Formula & Symmetry & Functional & Remark & E$_{form}$ [eV atom⁻¹] \\
\hline
GaB$_4$As$_2$P$_2$Sb & P1, #1 & MS-B86bl & - & -0.09 \\
Sr6ZrO8 & Fm-3m & LDA & doubtful: it includes the strain energy of another functional's geometry & -3.29 \\
Nb$_3$W$_4$Mo & P4/mmm, #123 & HSE06 & doubtful: it includes the strain energy of another functional's geometry & -0.05 \\
AuGaSe$_2$ & I$\bar{4}$2d, #122 & PET-OMat-S (machine-learned potential) & - & -0.33 \\
YLuNb2O8 & C2 & LDA & - & -3.48 \\
NiAu$_4$In & P4/mmm, #123 & OFR2 & - & 0.00 \\
MgCd3ZnTe5 & R3m & LDA & doubtful: it includes the strain energy of another functional's geometry & -0.43 \\
SrPb$_2$Te$_3$ & P$\bar{3}$m1, #164 & PET-OMAD-S (machine-learned potential) & - & -0.81 \\